YPt4GaAl2 (R-3m) / r2SCAN / average Bader volume per Y atom 15.0 Å3 / average Bader volume per Pt atom 24.6 Å3 / average Bader volume per Ga atom 9.6 Å3 / average Bader volume per Al atom 6.1 Å3
La2MgZrO6 (P21/c) / r2SCAN / average Bader volume per La atom 18.1 Å3 / average Bader volume per Mg atom 4.6 Å3 / average Bader volume per Zr atom 9.7 Å3 / average Bader volume per O atom 13.7 Å3
PtCuAu₃ (#15) / r2SCAN / average Bader volume per Pt atom 17.2 Å3 / average Bader volume per Cu atom 11.2 Å3 / average Bader volume per Au atom 17.2 Å3
Cs₂SbF₅ (#63) / r2SCAN / average Bader volume per Cs atom 34.5 Å3 / average Bader volume per Sb atom 20.2 Å3 / average Bader volume per F atom 16.3 Å3
HfCoZn₂ (#59) / r2SCAN / average Bader volume per Hf atom 13.9 Å3 / average Bader volume per Co atom 15.3 Å3 / average Bader volume per Zn atom 14.5 Å3
K3Sr(BO3)2 (P-3m1) / r2SCAN / average Bader volume per K atom 20.5 Å3 / average Bader volume per Sr atom 16.8 Å3 / average Bader volume per B atom 1.7 Å3 / average Bader volume per O atom 18.9 Å3
Zr₅Si₂Te (#140) / r2SCAN / average Bader volume per Zr atom 17.2 Å3 / average Bader volume per Si atom 22.1 Å3 / average Bader volume per Te atom 30.4 Å3
NaYAs2O7 (C2) / r2SCAN / average Bader volume per Na atom 9.1 Å3 / average Bader volume per Y atom 12.7 Å3 / average Bader volume per As atom 7.7 Å3 / average Bader volume per O atom 17.3 Å3
Li₂Ba₂CeSe₅ (#12) / r2SCAN+rVV10 / average Bader volume per Li atom 3.6 Å3 / average Bader volume per Ba atom 27.6 Å3 / average Bader volume per Ce atom 19.7 Å3 / average Bader volume per Se atom 38.0 Å3
CsK2Pt3P2 (R-3m) / r2SCAN+rVV10 / average Bader volume per Cs atom 33.6 Å3 / average Bader volume per K atom 18.7 Å3 / average Bader volume per Pt atom 23.0 Å3 / average Bader volume per P atom 25.8 Å3
ordered Cs₀.₅Rb₀.₅TcO₄ (#166) / r2SCAN / average Bader volume per Cs atom 36.8 Å3 / average Bader volume per Rb atom 24.9 Å3 / average Bader volume per Tc atom 11.2 Å3 / average Bader volume per O atom 19.1 Å3
Sc₄Ir₂Cu (#166) / r2SCAN / average Bader volume per Sc atom 11.4 Å3 / average Bader volume per Ir atom 33.6 Å3 / average Bader volume per Cu atom 17.7 Å3